1. B20 CoGe (001) surface, slab thickness = 9.2 Å: GGA-PBEsol work function Φ 4.56 eV